According to r2SCAN meta-GGA, Zr5In2C3 (space group R-3m, No. 166) has an interband ε_2 at 0.5 eV of 31, an interband ε_2 at 0.75 eV of 25, an interband ε_2 at 1 eV of 23, an interband ε_2 at 1.25 eV of 18, an interband ε_2 at 1.5 eV of 17 and an interband ε_2 at 2 eV of 18.
At the r2SCAN meta-GGA level, Hf3TiN (space group Pm-3m) (remark: metallic, and in good metals electrons carry most of the heat) shows a bulk-to-shear modulus ratio of 1.69, a longitudinal acoustic velocity of 4.95 km/s, a shear sound velocity of 2.85 km/s, an average elastic wave velocity v_m of 3.16 km/s, a T_Debye of 363 K and an amorphous limit of the lattice thermal conductivity of 0.88 W/(m K).
At the r2SCAN meta-GGA level, GdTmAg2O4 (space group P-3m1) (remark: 4f levels left out) shows a computed band-gap energy of 2.8 eV.
According to r2SCAN meta-GGA, La2Pd3AgSn4 (space group P-4m2, No. 115) (remark: metallic, and in good metals electrons carry most of the heat) has a bulk-to-shear modulus ratio of 3.32, a longitudinal acoustic velocity of 3.97 km/s, a shear sound velocity of 1.84 km/s, an average elastic wave velocity v_m of 2.07 km/s, a T_Debye of 216 K and an amorphous limit of the lattice thermal conductivity of 0.52 W/(m K).
According to r2SCAN meta-GGA, Sc10Ge3Sb3 (space group P-62m, No. 189) has a minimum Sc–Ge interatomic distance of 2.77 Å, a minimum Sc–Sb interatomic distance of 2.82 Å and a first-neighbor distance r(Sc–Sc) of 2.85 Å.
According to r2SCAN+U, PbNi3(P2O7)2 (space group P21/c) has a phosphorus 3p occupation number per atom of 1.1, a centre of gravity of the occupied P 3p states with respect to the top of the valence band of -5.67 eV, an oxygen 2p occupation number per atom of 5.1 and a centre of gravity of the occupied O 2p states with respect to the top of the valence band of -3.31 eV.
According to r2SCAN+rVV10, KTlBaCl6 (space group P-31c) has a barium electric field gradient (V_zz) of 7.40 ×10²¹ V/m², a barium electric field gradient (EFG) asymmetry parameter of 0.00, a size of the Ba NMR quadrupolar coupling C_Q of 42.2 MHz, a highest nuclear quadrupole resonance frequency of barium of 21.1 MHz, a chlorine electric field gradient (V_zz) of 12.7 ×10²¹ V/m² and a chlorine electric field gradient (EFG) asymmetry parameter of 0.29.
According to r2SCAN meta-GGA, Ta3VMo (space group C2/m) has an absolute value of the spin moment μ_S at the V site (SOC included) of 1.32 μB.
At the r2SCAN+U level, Ba3YFe2O9 (space group P3m1, No. 156) shows an average Bader volume per Ba atom of 22.6 Å³, an average Bader volume per Y atom of 11.7 Å³, an average Bader volume per Fe atom of 6.5 Å³ and an average Bader volume per O atom of 13.2 Å³.
According to r2SCAN+U, CsLiNpO3 (space group Cmcm, No. 63) has a size of the Li NMR quadrupolar coupling C_Q of 0.149 MHz and a highest nuclear quadrupole resonance frequency of lithium of 0.084 MHz.
According to r2SCAN+U, K2CuCoCl6 (space group P-1, No. 2) has an average partial charge on potassium by Bader partitioning of 0.88 e, an average partial charge on copper by Bader partitioning of 1.01 e, an average partial charge on cobalt by Bader partitioning of 1.28 e and an average partial charge on chlorine by Bader partitioning of -0.67 e.
At the r2SCAN+rVV10 shifted to the HSE06 gap level, Ba3V2Se8 (space group R-3m, No. 166) shows a computed absorption threshold measured from the band-gap energy of 0.24 eV, a lowest photon energy with direct absorption coefficient α_dir ≥ 10 μm⁻¹ of 1.89 eV, a 589 nm absorption coefficient due to k-conserving transitions of 14 per μm and an ideal PCE at 0.5 μm absorber thickness (direct transitions only) of 23.1 %.